r2SCAN meta-GGA gives oxygen as an interstitial impurity at the asymmetric 35.4° Σ27 boundary (1 -4 1)∥(-11 -4 5) of bcc tungsten (MLIP stability rank 12/88 (rank 1 most stable), solute coverage 0.78 atoms/nm²) (remark: not checked against measurements) a segregation energy relative to the most stable bulk W site (negative = bound) of -2.55 eV.